DFT results

formula	space group	method	remark	energy of formation [eV/atom]
K2Pb2Si2O7	P-3	LDA	doubtful: it includes the strain energy of another functional's geometry	-2.35
Mo2Ru	Fm-3m	SevenNet-l3i5 (machine-learned potential)	-	0.74